{"formula": "monoclinic Ca3Sc2HfAs6 (010) surface", "sg": "#12", "case": "11.8 Å thick film", "xc": "DFT-r2SCAN", "surface energy σ [J/m^2]": 0.8}
{"formula": "trigonal Rh3Zn2Sb (11-20) surface", "sg": "#164", "case": "6.5 Å thick film", "xc": "DFT-r2SCAN", "surface energy σ [J/m^2]": 1.3}
{"formula": "monoclinic ZrTa2C3 (010) surface", "sg": "#15", "case": "9.6 Å thick film", "xc": "DFT-HSE06", "remark": "doubtful: it includes the strain energy of another functional's geometry", "surface energy σ [J/m^2]": 3.4}
{"formula": "Sr4Mg5La", "sg": "P4/mmm", "case": "(110) surface, 5.7 Å film", "xc": "HSE12s", "remark": "doubtful: it includes the strain energy of another functional's geometry", "surface energy σ [J/m^2]": 0.5}
{"formula": "monoclinic YNiZn3 (100) surface", "sg": "#11", "case": "12.1 Å thick film", "xc": "DFT-r2SCAN", "surface energy σ [J/m^2]": 1.1}
{"formula": "tetragonal Ir3Rh (100) surface", "sg": "#139", "case": "3.8 Å thick film", "xc": "BLYP", "remark": "doubtful: it includes the strain energy of another functional's geometry", "surface energy σ [J/m^2]": 2.3}
{"formula": "hexagonal HfAuAl (11-20) surface", "sg": "#187", "case": "11.0 Å thick film", "xc": "DFT-r2SCAN", "surface energy σ [J/m^2]": 1.9}
{"formula": "FeIr2Rh", "sg": "Pmm2", "case": "(110) surface, 6.5 Å film", "xc": "optB88-vdW", "remark": "not the ground state; doubtful: it includes the strain energy of another functional's geometry", "surface energy σ [J/m^2]": 2.5}
{"formula": "rhombohedral MgCd3STe3 (11-20) surface", "sg": "#160", "case": "11.2 Å thick film", "xc": "r2SCAN+SOC", "remark": "doubtful: it includes the strain energy of another functional's geometry", "surface energy σ [J/m^2]": 0.3}
{"formula": "Zn2AlNO2", "sg": "Cmc21", "case": "(100) surface, 14.2 Å film", "xc": "r2SCAN+D3(BJ)-ATM", "surface energy σ [J/m^2]": 1.1}
{"formula": "trigonal Nb6CN2 (10-10) surface", "sg": "#162", "case": "4.6 Å thick film", "xc": "DFT-r2SCAN", "surface energy σ [J/m^2]": 2.7}
{"formula": "tetragonal YRh2Sn (100) surface", "sg": "#139", "case": "8.9 Å thick film", "xc": "TM", "remark": "doubtful: it includes the strain energy of another functional's geometry", "surface energy σ [J/m^2]": 1.5}
{"formula": "tetragonal MnCo5 (101) surface", "sg": "#123", "case": "4.7 Å thick film", "xc": "PET-OMat-S (machine-learned potential)", "surface energy σ [J/m^2]": 2.5}
{"formula": "trigonal SrSn2Te3 (11-20) surface", "sg": "#164", "case": "6.8 Å thick film", "xc": "HISS", "remark": "doubtful: it includes the strain energy of another functional's geometry", "surface energy σ [J/m^2]": 0.5}
{"formula": "tetragonal Pt8Ge (100) surface", "sg": "#139", "case": "16.5 Å thick film", "xc": "DFT-PBEsol", "surface energy σ [J/m^2]": 1.9}
{"formula": "tetragonal Hf4TiN5 (110) surface", "sg": "#87", "case": "5.0 Å thick film", "xc": "MS-B86bl", "remark": "doubtful: it includes the strain energy of another functional's geometry", "surface energy σ [J/m^2]": 2.2}